DFT results

Calculations on the reaction Ir(CH2CHCHCH2)(Cp)* → Ir(Cp)* + CH2CHCHCH2* on Ir(111) precovered with 1.9 (Cp) per nm² (cell cross-section 1.61 nm^2) with harmonic transition-state theory on RPBE//rev-vdW-DF2 (remark: the layer has a lower arrangement that the search missed; DFT didn't follow the whole path; may be too fast, as any rise to the separated fragments isn't counted) yield a log10 of the reaction probability per collision from the gas (300 °C, if the layer doesn't block it) of -25.9. With DFT (r2SCAN), we obtain for the B_Si-C_Si associate in 3C-SiC (3C polytype, charge 0, Cs symmetry, local vibrational mode: the 4th highest of 6, mostly of atoms other than the defect's C and B, in a phonon gap) a share of the mode's kinetic energy (on a C 1.65 Å from the defect's B, the 3rd highest in share of 3 such) of 0.04 and a share of the mode's kinetic energy (on a nearby C) of 0.02. With r2SCAN+rVV10 on rescaled r2SCAN geometries, we obtain for sulfur trapped by the aluminum vacancy in cubic Ni3Al (Pm-3m, cubic) (nearest neighbors of S: 12 Ni) (remark: not checked against measurements; run without spin, though r2SCAN would give the crystal moments) a binding energy of interstitial S to the vacancy (positive if they attract, without zero-point energy) of 3.17 eV and a binding energy of interstitial S to the vacancy (positive if they attract, with zero-point energy from r2SCAN) of 3.23 eV. With r2SCAN+rVV10//rev-vdW-DF2, we obtain for the reaction Rh(Me-amd)(CO)2* → Rh(CO)2* + Me-amd* on Rh(111) precovered with 5.1 C2H5 per nm² (1.57 nm² cell, Me-amd: N,N'-dimethylacetamidinate) (remark: the same calculation in rev-vdW-DF2 missed its lab check on clean surfaces' barriers; a ligand is bound by another atom than usual; no saddle, and the path may rise further; the slab's lower magnetic state isn't used) an energy of the proposed path's top above the adsorbed reactant of 1.33 eV. Calculations on Ag solute in orthorhombic TiSi2 (Cmcm, orthorhombic) (chemical potentials bounded by the elemental phases or spontaneous vacancy formation, competing compounds not considered) with DFT (r2SCAN) (remark: this method missed its lab check; this route is in doubt) yield an equilibrium activation energy of diffusion by Ti vacancies, from its most stable site (Ti-rich) of 11.25 eV and an equilibrium activation energy of diffusion by Ti vacancies, from its most stable site (Si-rich) of 7.73 eV. Calculations on the reaction CH3CH2OH* → CH2CH2OH* + H* on Mo(110) precovered with 2.9 (CH3)3CN per nm² (1.75 nm² cell) with RPBE//rev-vdW-DF2 (remark: the reactant is unbound in this method, so this means little) yield an activation barrier from the adsorbed reactant of 1.39 eV. Calculations on an ordered monolayer of the carboxylic acid C7H5F9O2 (R-COOH → RCOO* + H*, R = 1H,1H,2H,2H-perfluorohexyl, H* on a surface anion) on clean (001) surface of monoclinic HfO2 with rev-vdW-DF2 (remark: this kind of calculation missed its lab check; at one density or more, includes a rearrangement of the surface) yield a packing density with the lowest energy per molecule (out of 1.9, 2.53 and 3.79) of 1.90 molecules/nm². With HSE06 on r2SCAN geometries, we obtain for an In atom (bonded to 5 O; 3.12 Å from the defect) at interstitial H (charge +1; as a hydroxyl; nearest metals Zn at 2.4 Å, Zn at 2.5 Å, Zn at 2.5 Å, In at 2.8 Å and Zn at 2.9 Å) in amorphous indium-zinc oxide (2:1 In:Zn) (remark: such values missed their lab check, which had only other elements; a learned potential made the glass) a quadrupole coupling C_Q of ¹¹⁵In of 203 MHz. Calculations on a Ga atom (bonded to 4 O; 2.22 Å from the defect) at interstitial H (charge -1; as a hydroxyl; nearest metals Ga at 2.2 Å, Ga at 2.4 Å, In at 2.7 Å, In at 3.0 Å and Ga at 3.2 Å) in amorphous indium-gallium oxide (1:5 In:Ga) with DFT (r2SCAN) (remark: such values missed their lab check; a learned potential made the glass; metals trap two of the electrons, and in HSE06 such forms are almost never as stable as charge +1; includes a lasting rearrangement of the glass) yield a quadrupole coupling C_Q of ⁷¹Ga of -12.5 MHz and a field-gradient asymmetry η of 0.78. Calculations on an O atom (bonded to 1 Ga and 2 Zn; 2.69 Å from the defect) at an O vacancy (charge +2; the missing O was bonded to 2 Ga and 1 Zn; nearest metals Ga at 1.6 Å, Ga at 2.0 Å, Zn at 2.0 Å, Zn at 3.0 Å and Zn at 3.4 Å) in amorphous gallium-zinc oxide (1:1 Ga:Zn) with DFT (r2SCAN) (remark: not checked against measurements; a learned potential made the glass; includes a lasting rearrangement of the glass; without the cell's charged background, about 0.2 eV higher per unit of positive charge; with the core hole its sign may differ) yield an initial-state O 1s binding-energy shift (relative to its element's mean in the defect-free film) of -0.23 eV and an initial-state O 1s binding-energy shift (relative to the same atom without the defect) of 0.17 eV. Calculations on Li on Al's site next to interstitial H in wurtzite AlN (P63mc) (charge +1, spin 1, about Cs symmetry, nucleus: N with 4 Al at 1.88 to 1.90 Å, 2.92 Å from the atom with the most spin, mean of 2 alike) with hybrid DFT (HSE06) (remark: the ground state is unsure) yield a principal ¹⁴N hyperfine value (smallest in size) of 0.02 MHz, a principal ¹⁴N hyperfine value (middle in size) of 0.03 MHz, a principal ¹⁴N hyperfine value (largest in size) of 3.34 MHz and a core-polarization part of the isotropic ¹⁴N hyperfine coupling of -1.01 MHz. With DFT (r2SCAN), we obtain for cubic CuPd (Pm-3m, cubic) (sheared along [1-11] on (110), cell otherwise free to relax) (remark: this method missed its lab check; so low a stress is rough, and there may be a later peak; in r2SCAN an instability sets in before the peak) an ideal shear strength (first peak of the true stress) of 1.41 GPa and a ratio of the ideal strength to the shear modulus of 0.052. Calculations on the aqueous Si(OH)F2-OSiH3 + HF reaction (Si–O cleavage, SiO2 cluster model) (with 2 extra explicit water molecules and 1 M etchant, via an associative route) with ωB97M-V/SMD//B3LYP-D4 (remark: this method missed its lab check) yield a Gibbs energy barrier at 25 °C (largest rise from the reactants or any minimum reached first) of 35.4 kJ/mol, a log10 of the Eyring rate per bond in s⁻¹ (25 °C, 1 mol/L of etchant) of 6.6 and a log10 of the second-order Eyring rate constant per bond in L mol⁻¹ s⁻¹ (25 °C, dilute limit) of 6.6. With r2SCAN with HSE06 band edges + a polaron self-interaction correction, we obtain for Cd on Ge's site in α-quartz GeO2 (P3121) (in the growth that favours it most, with chemical potentials relative to the elements of -1.98 eV for Cd and -3.08 eV for Ge) (remark: not converged with the cell's size; not checked against measurements) a formation energy with Fermi level at valence band top (charge -1) of 7.53 eV and a formation energy with Fermi level in mid gap of 4.79 eV. Calculations on the S_O-H_i associate in quartz (SiO2) (P3221, trigonal) (spin magnetic moments of 1 and 0 μB in charge states +2 and +1, respectively, metastable in charge state +1) with DD-r2SCAN (remark: the same atoms are lower as another defect; the pair isn't bound at some charges) yield a mass-weighted displacement ΔQ between the charge states (+2/+1) of 2.94 amu^½ Å and a largest displacement of an atom between the charge states (+2/+1) of 0.23 Å. Calculations on the etch step (*N)2(*NH)Si(CH3) + HCl(g) → (*N)2(*NH)SiCl + CH4(g) (HCl replacing CH3) on (0001) face of beta-Si3N4 carrying 6.0 NH2 and 6.0 NH groups per square nanometer (supercell cross-section 1.50 nm²) with RPBE//r2SCAN+rVV10 (remark: r2SCAN+rVV10 missed its lab check on barriers; a higher saddle may lie on the way; a proton is already shared or passed in the adsorbed state; the saddle may be that of another motion) yield an activation barrier (from the adsorbed state) of 1.82 eV and an overall barrier (largest rise from any state to a later one, desorption included) of 1.82 eV.